Calculated properties

* WCl4 (tungsten tetrachloride) [C2/m]: vdW-DF3-opt2 magnetization M 0.0 μB per atom
* full-Heusler SnZrNi2: B3LYP enthalpy of formation -0.5 eV per atom